Within GGA-PBE, Ge2HfSiN4O2 (P1) (remark: doubtful: the cell and its end members may not have kept one structure) is found to have a GeSiN2O–GeHfN2O mixing energy (Cm endmembers as reference) of 25.17 meV per atom.